Formula & Space group & Case & Method & Remark & Highest zone-center phonon frequency [cm⁻¹] \\
\hline
orthorhombic ordered Sn$_{0.5}$Ge$_{0.5}$O$_{2}$ & Cmmm & +1.5% [001] uniaxial strain & PET-MAD-S 1.6 (machine-learned potential) & without LO-TO splitting & 798 \\
orthorhombic B$_{2}$Ru & - & ε$_{biax}$ = +1.6% in the (001) plane & DFT (r2SCAN) & without LO-TO splitting & 774 \\
B1 ScSe & - & +2.4% strain along the [111] axis, no transverse cell relaxation & MACE-MPA-0 (machine-learned potential) & without LO-TO splitting & 182 \\
B2 PtTi & Pm$\bar{3}$m & under an applied pressure of 3 GPa & DFT-PBEsol & without LO-TO splitting & 161 \\
AlB2-type B$_{2}$Ta & P6/mmm & - & MACE-MPA-0 (machine-learned potential) & without LO-TO splitting & 740 \\
trigonal ordered Cd$_{0.5}$Zn$_{0.5}$O & P3m1 & - & DFT-PBEsol & without LO-TO splitting & 535 \\
orthorhombic O$_{4}$TeZr & Cmmm & - & DFT-PBE & without LO-TO splitting & 659 \\
SeTeW & - & sheet, +1.5% in-plane biaxial strain & PET-OMat-S (machine-learned potential) & without LO-TO splitting & 271 \\